DFT results

r2SCAN gives a neutral Hf monovacancy (V_Hf) (site 2 of 3) in YHf5N6 (#12) (36-atom simulation cell, with respect to the elemental phases) (remark: doubtful) a formation energy of 1.48 eV.
r2SCAN+D3(BJ)-ATM gives neutral interstitial Cl (Cl_i) in LiBaInCl6 (#149) (27-atom simulation cell, with respect to the elemental phases) a formation energy of 0.54 eV.
r2SCAN+rVV10 gives a neutral Cd monovacancy (V_Cd) (next to 4 Te) in Cd3Hg3S2Te4 (#6) (24-atom simulation cell, with respect to the elemental phases) (remark: doubtful) a formation energy of 2.12 eV.
HSE06 gives a neutral Al monovacancy (V_Al) in NbPd9Al2 (#123) (48-atom simulation cell, with respect to the elemental phases) (remark: doubtful: it includes the strain energy of another functional's geometry) a formation energy of 4.09 eV.
r2SCAN gives neutral antisite Ga on the P sublattice (Ga_P) (site 1 of 2) in ordered GaP0.25As0.375Sb0.375 (#6) (32-atom simulation cell, with respect to the elemental phases) (remark: doubtful) a formation energy of 1.62 eV.
OFR2 predicts that neutral antisite Fe on the P sublattice (Fe_P) in Fe5GaP (#123) (28-atom simulation cell, with respect to the elemental phases) (remark: doubtful: it includes the strain energy of another functional's geometry) has a formation energy of 2.60 eV.
HSE06 predicts that a neutral O interstitial in CsRbHgF6 (P3m1) (27-atom cell, from the pure elements) (remark: doubtful: it includes the strain energy of another functional's geometry) has a formation energy of 0.46 eV.
r2SCAN predicts that a neutral Ru monovacancy (V_Ru) in NaSr2RuO6 (#14) (40-atom simulation cell, with respect to the elemental phases) has a formation energy of 11.52 eV.
HSE06 predicts that a neutral Fe monovacancy (V_Fe) (site 2 of 2) in Ba2LaFe3O9 (#164) (45-atom simulation cell, with respect to the elemental phases) (remark: doubtful: it includes the strain energy of another functional's geometry) has a formation energy of 6.12 eV.
LDA predicts that a neutral N vacancy (next to 3 Al and 1 Ga) in GaAl6N3P4 (R3m) (42-atom cell, from the pure elements) (remark: doubtful: it includes the strain energy of another functional's geometry) has a formation energy of 3.28 eV.
N12 predicts that a neutral Hf-on-Ni antisite in HfNiGe2 (P4/nmm) (32-atom cell, from the pure elements) (remark: doubtful: it includes the strain energy of another functional's geometry) has a formation energy of 0.95 eV.
PET-OMAD-S (machine-learned potential) predicts that neutral antisite Ga on the Te sublattice (Ga_Te) (site 3 of 3) in SbGaTe3 (#2) (30-atom simulation cell, with respect to the elemental phases) (remark: doubtful: it includes the strain energy of another functional's geometry) has a formation energy of 0.71 eV.